First-principles data

We ran RPBE//r2SCAN+rVV10 on the reaction Ni(py)2* + 2 Cl* → NiCl2(py)2(g) (py = pyridine) at the added Ni atom (originally bonded to 4 Cl) on (10-14) surface of NiCl2 with one extra NiCl2 unit (1.44 nm² supercell) (remark: not checked against measurements; a structure isn't fully relaxed; another spin state is close in energy) and found that its desorption energy of the etch product is -0.15 eV.

We ran r2SCAN+SOC on rock-salt SnP (space group Fm-3m) (remark: not checked against measurements) and found that its squared Drude plasma energy is 77.5 eV².

We ran LAK on r2SCAN geometries on an O atom (bonded to 2 In, 1 Ga and 1 Zn; 3.27 Å from the defect) at an O vacancy (charge 0; the missing O was bonded to 1 In, 1 Ga and 1 Zn; nearest metals Ga at 1.4 Å, Zn at 2.0 Å, In at 2.0 Å, In at 3.3 Å and Zn at 3.4 Å) in amorphous In-Ga-Zn oxide (In:Ga:Zn = 2:3:1) (remark: such values missed their lab check; a learned potential made the glass) and found that its quadrupole coupling C_Q of ¹⁷O is -3.10 MHz.

We ran rev-vdW-DF2//r2SCAN+rVV10 on tetrakis(dimethylamido)hafnium adsorbed on a full inhibitor layer of 3-hexyne (bound by hexyne → C6H9* + ½ H2; 3.3 per nm²) on clean (110) surface of molybdenum (surface cell area 1.54 nm²) (remark: not checked against measurements) and found that its molecular adsorption energy (negative if bound) is -0.62 eV.

We ran unimolecular rate theory on r2SCAN-D4//PBE0-D3(BJ) on gaseous SiH3I (10 Pa in 100 Pa of N2) (remark: the same calculation in ωB97M-V missed its lab check on main-group rates) and found that its log10 of the total one-step unimolecular decomposition rate in s⁻¹ (100 °C) is -19.6, its log10 of the total one-step unimolecular decomposition rate in s⁻¹ (200 °C) is -12.9, its log10 of the total one-step unimolecular decomposition rate in s⁻¹ (300 °C) is -8.6, its log10 of the total one-step unimolecular decomposition rate in s⁻¹ (400 °C) is -5.6 and its temperature at which the total one-step unimolecular decomposition rate reaches 0.01 s⁻¹ is 585 °C.

We ran DFT-r2SCAN on a Zn atom (bonded to 4 O; to 5 O without the defect; 2.42 Å from the defect) at an O vacancy holding one H (charge -1; as H on metal; the missing O was bonded to 1 In and 3 Zn; nearest metals Zn at 2.0 Å, Zn at 2.1 Å, Zn at 2.4 Å, In at 2.5 Å and Zn at 3.1 Å) in amorphous In-Zn-O with In:Zn = 1:3 (remark: not checked against measurements; a learned potential made the glass; it may ionize in a larger cell; metals trap two of the electrons, and in HSE06 such forms are almost never as stable as charge +1; includes a lasting rearrangement of the glass; without the cell's charged background, about 0.2 eV higher per unit of positive charge; with the core hole its sign may differ) and found that its initial-state Zn 1s binding-energy shift (relative to its element's mean in the defect-free film) is 0.63 eV and its initial-state Zn 1s binding-energy shift (relative to the same atom without the defect) is 0.42 eV.

We ran transition-state theory on PBE0-D3(BJ) on r2SCAN+rVV10 geometries on one Cl2 molecule in porous organosilicate glass (SiCOH) with two methyl groups to three Si (modelled as Si27C18O45H54) (remark: not checked against measurements; the glass is a bond-switching model; for the intact gas, which may also react with the glass; uncertain by an order of magnitude or more; a real film may be far more permeable; in some cells what the saddle joins is unconfirmed, or one of the path's saddles is unconfirmed, so the barrier may be too low, or the top is approximate, as no saddle converged, or a lower path may be missing, or the barrier is only a lower bound for its path) and found that its log10 of the permeability in mol/(m s Pa) (dilute gas, 200 °C, median over 5 cells) is -12.2 and its log10 of the permeability in mol/(m s Pa) (dilute gas, 400 °C, median over 5 cells) is -12.7.

When the removal of one surface atom as AlF3(g) on AlN(10-10), with one F on each top Al and one H on each top N, after replacing 6.5 N per nm² by 3 F each (0.93 nm² supercell) is calculated with RPBE//r2SCAN+rVV10 (remark: not checked against measurements; a rebuilt layer, which a real surface needn't reach; an upper bound), the removal energy (at the easiest site found, with any ligands taken from the surface) is 2.07 eV.

We ran DFT-r2SCAN on an O vacancy near the interface of GeO2 on Ge(001) (0.8 Å into the Ge from interface 2, at a site bonded to 2 Ge) (remark: one site in one model; shallow levels aren't counted) and found that its stable charge across the gap of Ge is 0.00 e.

We ran DFT-PBEsol on layered hexagonal Ga0.75Sc0.25N doped with 8.33 cat% In, held flat (stress-free, Ga32Sc12In4N48 SQS supercell, one configuration) (remark: not checked against measurements) and found that its lattice constant a is 3.451 Å and its lattice constant c is 4.605 Å.

When a Zn atom (bonded to 4 O; 3.52 Å from the defect) at an O vacancy (charge +2; the missing O was bonded to 1 In, 1 Ga and 2 Zn; nearest metals Zn at 2.1 Å, Zn at 2.2 Å, In at 2.4 Å, Ga at 2.5 Å and In at 3.0 Å) in amorphous In-Ga-Zn-O (In:Ga:Zn = 2:1:3) is calculated with HSE06 on r2SCAN geometries (remark: such values missed their lab check; a learned potential made the glass), the quadrupole coupling C_Q of ⁶⁷Zn is -5.2 MHz.

We ran r2SCAN+rVV10 on AlCl3 on fluorinated m-ZrO2(-111), surface F density 18.0 × 10¹⁴ cm⁻² (adsorbed without dissociation, 0.75/nm²) (remark: the surface is metastable, as it has a lower form; a bond of the surface opens) and found that its net Bader charge on the adsorbate is 0.17 e and its vacuum level shift on adsorption is -0.10 eV.

When an O atom (bonded to 1 Ti at 2.23 Å and 4 Hf at 2.27 to 2.52 Å; 2.2 Å into the amorphous HfO2 from the electrode's outer plane) in a stack of non-crystalline HfO2 confined between the (001) faces of two TiN electrodes is calculated with r2SCAN ΔSCF (remark: atoms' shifts narrowly missed their lab check; one small model of the interface; the stack has a lower, rebuilt form; the oxide's binding energies are probably too high), the core-level O 1s binding energy (from the Fermi level, calibrated to one measured line) is 531.28 eV.

When the second transition state in the aqueous oxidation of the Si-Sn bond of SiH3-SnH3 (a cluster model of SiGeSn) by H2O2 (3 further explicit waters, etchant at 1 mol/L, multistep oxidation; at this point: Sn-O forms, O-O breaks and 2 H transfers) is calculated with B3LYP-D4/C-PCM, the Si-Sn distance (bond to the leaving group) is 3.969 Å and the magnitude of the imaginary frequency is 525 cm-1.

We ran DLPNO-CCSD(T)/CBS//B3LYP-D4 plus ωB97M-V/SMD solvation on the aqueous-phase attack of the OH⁻ ion that cleaves the Si–N bond of Si(OH)3-NH2 (a cluster representing silicon nitride) (1 further explicit water, etchant at 1 mol/L, associative path) (remark: this method missed its lab check; with so few waters the separated reactants lie too high, so the etchant seems too reactive; ωB97M-V's Si-N barriers are far below those from measured etch rates) and found that its Gibbs energy barrier at 25 °C (largest rise from the reactants or any minimum reached first) is 50.6 kJ/mol and its log10 of the Eyring rate per bond in s⁻¹ (25 °C, 1 mol/L of etchant) is 3.9.

We ran optB88-vdW//rev-vdW-DF2 on adsorbed NH3 on the Ni-terminated (100) surface of δ-Ni2Si (axis convention b < a < c) (remark: the same calculation in rev-vdW-DF2 missed its lab check) and found that its adsorption energy (negative if bound) is -1.22 eV.

When perovskite SrTiO3 with 1 Sr replaced by La and 1 Ti by Al in a supercell of 4 formula units ((001) thin film with -3% in-plane biaxial strain, most stable arrangement tested, P2 phase, a ≤ b in pseudocubic notation) is calculated with DFT-PBEsol (remark: the same calculation in PBEsol on the r2SCAN+rVV10 structure missed its lab check; for one orientation of the dopants), the optical permittivity along a is 5.68, the optical permittivity along b is 5.81 and the optical permittivity along c is 5.61.

When the dissociation of an isolated TaCl5(CO) molecule into TaCl4(CO) and Cl⁻ upon capture of a free electron is calculated with PBE0-D3(BJ)//ωB97X-D3(BJ) (remark: not checked against measurements), the thermochemical threshold energy at 0 K is -0.11 eV.

When the reaction MoOF4 → MoOF3* + F* at a full inhibitor layer of acetic acid (bound by AcOH → C2H3O2* + ½ H2; 5.6 per nm²), less one molecule per cell, on clean (100)-oriented TiN surface (surface cell area 1.78 nm²) is calculated with r2SCAN+rVV10, the Bader charge of the reacting Ti atom at the transition state is 2.07 e, the Bader charge of the reacting Mo atom at the transition state is 2.50 e and the Bader charge of the reacting F atom at the transition state is -0.70 e.

We ran DFT-r2SCAN on an O atom (bonded to 1 In and 2 Ga; to 2 In and 2 Ga without the defect; 1.95 Å from the defect) at an O vacancy (charge +2; the missing O was bonded to 1 In and 2 Ga; nearest metals Ga at 2.0 Å, In at 2.1 Å, Ga at 2.3 Å, Zn at 2.7 Å and In at 3.4 Å) in amorphous In-Ga-Zn-O (In:Ga:Zn = 3:1:1) (remark: not checked against measurements; a learned potential made the glass; without the cell's charged background, about 0.2 eV higher per unit of positive charge; with the core hole its sign may differ) and found that its initial-state O 1s binding-energy shift (relative to its element's mean in the defect-free film) is 0.90 eV and its initial-state O 1s binding-energy shift (relative to the same atom without the defect) is 0.34 eV.

We ran HSE06 ΔSCF on r2SCAN geometries on a Ga atom (neighbours O at 1.82, 1.89, 1.92, 2.03 and 2.05 Å; nearest metal Zn at 2.86 Å) in amorphous In-Ga-Zn-O (In:Ga:Zn = 1:3:6) (pristine, quenched model 4) (remark: not checked against measurements; a learned potential made the glass) and found that its core-level Ga 2p binding-energy shift (relative to its element's mean in the defect-free film) is -0.25 eV.

We ran HSE06 on r2SCAN+rVV10 geometries on Pca2₁ Hf0.5Zr0.5O2 with 6.25% Y on cation sites, compensated by vacancies on 1.56% of O sites (biaxially strained (0%) (001) film, single Hf15Zr15Y2O63 SQS, coherent polarization reversal, O-crossing path through Pbcm (cation planes traversed)) (remark: not checked against measurements) and found that its switching barrier is 179.3 meV per formula unit.

We ran r2SCAN+rVV10 on Pca2₁ Hf0.5Zr0.5O2 with 6.25% La on cation sites, compensated by vacancies on 1.56% of O sites ((111) film, -2% biaxial strain, Hf15Zr15La2O63 SQS cell, homogeneous polarization switching via the tetragonal phase) (remark: not checked against measurements) and found that its switching barrier is 63.0 meV per formula unit, its energy of the reversed state relative to the start, with the dopants left in place is 53.2 meV per formula unit, its spontaneous polarization (half the charge switched along c) is 49.0 μC/cm² and its spontaneous polarization (normal to the film) is 29.2 μC/cm².

When the short-circuited TiN(111)/Pca2_1-Hf0.5Zr0.5O2(001)/TiN(111) heterostructure with each electrode terminated by its Ti plane (8-cation-layer single-domain film, chemically ordered alloy, rock-salt TiN electrodes strained to match it, abrupt interfaces, polarization relative to cubic fluorite, O-enriched top interface (1/6 atom added per outermost cation), polarized toward the top electrode) is calculated with TASK on r2SCAN+rVV10 geometries (remark: the same calculation in HSE06 missed its lab check; sensitive to spin), the electron barrier (interface that the polarization points away from) is 1.10 eV, the electron barrier (interface that the polarization points toward) is 1.02 eV, the hole barrier (interface that the polarization points away from) is 4.23 eV and the hole barrier (interface that the polarization points toward) is 4.31 eV.

When the reaction O(surface) + F2(g) → 2 F(surface) + 1/2 O2(g) on rearranged form of amorphous Al2O3 with F, after replacing 5.4 O per nm² by 2 F each (1.11 nm² cell) is calculated with rev-vdW-DF2//r2SCAN+rVV10 (remark: not checked against measurements; a rebuilt layer, which a real surface needn't reach; one patch of a glass that a learned potential made), the mean reaction energy (from zero up to this coverage) is -4.30 eV.

We ran DFT-PBEsol on adsorbed atomic Cu on Al/Cu-terminated CuAl(20-1) (C2/m phase) (ideal cut, cell with β = 125°) (remark: the same calculation in r2SCAN missed its lab check on pure metals' adatoms; a lower path may exist; a lower form of the defect may exist; another, rearranged cut of this plane is lower; this ideal face wouldn't be stable in equilibrium) and found that its migration barrier (across [0-10]) is 1.47 eV and its activation energy of diffusion, formation plus migration (across [0-10], stoichiometric crystal at 300 °C) is 1.70 eV.

We ran r2SCAN on r2SCAN+rVV10 geometries on an isolated slab with 4 metal-atom layers built from bulk ferroelectric Pca21 Hf0.5Zr0.5O2 in the (101) orientation (P_s along c, interleaved Hf and Zr atomic layers, H⁺(ads) on the negative surface and OH⁻(ads) on the positive, 1 each per 37 Å² cell) (remark: not checked against measurements; sensitive to the arrangement of H) and found that its vacuum level at the polarization's positive face minus that at its negative face is -0.21 eV.

We ran ωB97X-D3(BJ) on the gas-phase reaction Zr(N(CH3)2)4 + SiH(NH2)3 → ZrH(N(CH3)2)3 + Si(NH2)3(N(CH3)2) (second reactant: a molecular model of a hydride on nitride; surface modeled: silicon nitride) and found that its reaction entropy at 298 K and 1 bar is -17.5 J/(mol K) and its zero-point contribution to the reaction enthalpy is 2.3 kJ/mol.

When gaseous TaOCl3 (name: trichlorooxotantalum) is calculated with ωB97M-V//ωB97X-D3(BJ), the change in the cation's energy on relaxing from the neutral's geometry is -0.62 eV and the change in the anion's energy on relaxing from the neutral's geometry is -0.46 eV.

We ran rev-vdW-DF2//r2SCAN+rVV10 on the reaction [C7H5O]* + MoCl5 → Cl* + [C7H5O]MoCl4* at a full inhibitor layer of benzaldehyde (bound by benzaldehyde → C7H5O* + ½ H2; 2.0 per nm²) on bare W(110) (1.48 nm² cell) (remark: not checked against measurements) and found that its transition-state energy (relative to the separated reactants) is -0.80 eV, its activation barrier (from the adsorbed state) is 0.99 eV and its reaction energy (from the separated reactants to the adsorbed products) is -1.93 eV.

When a nitrogen vacancy defect in GaN (N↑ − N↓ equivalent to 1 μB at q = +2 and 0 μB at q = +1) is calculated with DFT-HSE06 (remark: one charge is never the lowest (negative U); such energies were too low in their lab check), the vertical emission energy if radiative (electron capture at charge +2) is 1.88 eV and the vertical photoionization energy (hole release from charge +2) is 1.33 eV.

We ran DFT-HSE06 on Er on Si's site in 3C-SiC (space group F-43m) and found that its distance from the Er atom to its nearest neighbour, C (charge +1) is 2.20 Å, its displacement of the Er atom from the lattice site (charge +1) is 0.18 Å, its distance from the Er atom to its nearest neighbour, C (charge 0) is 2.20 Å, its displacement of the Er atom from the lattice site (charge 0) is 0.17 Å, its distance from the Er atom to its nearest neighbour, C (charge -1) is 2.20 Å and its displacement of the Er atom from the lattice site (charge -1) is 0.01 Å.